* Si(001) + 1 B + 1 Cl + 4 H (structure 146697): PBEsol energy relative to the starting structure -4.18 eV